| Compound | Space group | Case | Method | Volume [Å³ per atom] |
|---|---|---|---|---|
| MoPbO2 | P3m1, No. 156 | - | rev-vdW-DF2 | 14 |
| PdPt2CoGe2 | P-6m2, No. 187 | - | LDA | 14 |
| Ag8Ni | I4/mmm, No. 139 | biaxially strained by +1.5% in the (001) plane | GGA-PBEsol | 16 |
| YCu2GeP | I4mm, No. 107 | - | PET-OMat-S (machine-learned potential) | 16 |
| TiCoPtZn | I-4m2, No. 119 | - | MACE-MPA-0 (machine-learned potential) | 14 |
| Fe3Pt2Ni | C2/m, No. 12 | at 9 GPa | r²SCAN | 13 |
| Hf4B2GeZn | P-6m2, No. 187 | - | GGA-PBEsol | 17 |
| MgLa2CrO6 | R-3, No. 148 | biaxially strained by -1.6% in the (0001) plane | GGA-PBEsol | 11 |
| Ti2ScN | R3m | - | MACE-MPA-0 (machine-learned potential) | 15 |
| YAu2InAl | P4/nmm | - | LAK | 22 |
| CuFeBi | P4/nmm, No. 129 | - | PET-OMat-S (machine-learned potential) | 18 |
| ScTa5 | Cm, No. 8 | at 1 GPa | r²SCAN+SOC | 19 |
| InLiO2 | P63/mmc, No. 194 | - | HSE06 | 13 |
| La2CoPtGa4Al8 | I4/mmm | - | r²SCAN+rVV10 | 18 |
| WIr7 | Fm-3m, No. 225 | - | PET-OMat-S (machine-learned potential) | 15 |
| La4In3 | R-3, No. 148 | - | optB88-vdW | 32 |